- rhombohedral F3Mo (No. 167): r2SCAN+U highest phonon frequency 635 cm-1, highest longitudinal phonon frequency at gamma 635 cm-1, mean phonon frequency 286 cm-1, Debye temperature of the mean phonon frequency 549 K, widest phonon gap 71 cm-1, zero point energy 53.2 meV/atom
- monoclinic Al4O11Y4 (No. 6): r²SCAN elastic constant (C46) 1.6 GPa